| crystal | case | theory | remark | result |
|---|---|---|---|---|
| Al(CH3)Cp adsorbed on Al/Co-terminated CoAl(110) | - | rev-vdW-DF2 | - | Bader charge on the adsorbate (net) -0.31 e; adsorption-induced work function shift Δφ for a surface area of 0.91 nm² per adsorbate -0.73 eV; highest harmonic wavenumber of the adsorbate 3045 1/cm |
| gas-phase reaction CH3 → CH2 + H | - | optB88-vdW//PBE0-D3(BJ) | - | enthalpy change for the reaction at 298 K 461.4 kJ/mol |
| bilayer MoSe2 (0° twist, sliding from AbA BcB to AbA CaC) | under 2 GPa of vertical compressive stress, atomic planes lettered upward, capitals mark anions | rev-vdW-DF2 | the same calculation in r2SCAN+rVV10 missed its lab check; sensitive to the choice of valence shells | shear domain wall thickness in the FK model 2.79 nm |
| O-loss channel forming HfBr⁻ in DEA to gaseous HfOBr | - | CCSD(T)//ωB97X-D3(BJ) | not checked against measurements | thermochemical reaction threshold ΔE(0 K) 6.92 eV |